Computed values

Calculations on the reaction Si-O + CH3OH → Si-OCH3 + H-O of one molecule with one Si-O bond in SiO2 with an amorphous structure (for one representative 1.63 Å Si–O bond, attacked Si coordinated by 4 O, leaving O by 2 Si, Si–O–Si angle 126°) with rev-vdW-DF2 on r2SCAN+rVV10 geometries (remark: barely checked against measurements; a learned potential made the glass; probably about 0.2 eV too low, to judge by coupled cluster on molecules; the highest of 2 saddles) yield a transition state energy E_TS (referenced to the free gas and pristine glass) of 1.32 eV and a reaction barrier measured from the molecule's most stable state beside the bond of 1.02 eV.